* tetragonal O4 Si1 Ti1 (I-4), silver-on-silicon substitution, 1 out of 4: DFT-r2SCAN net spin moment of the cell 1 μB, largest spin moment on one atom 0.166 μB
* cubic B3 H3 K1 (Fm-3m), strontium-on-potassium substitution, 1 out of 8: MS2 net spin moment of the cell 0.934 μB, largest spin moment on one atom 0.132 μB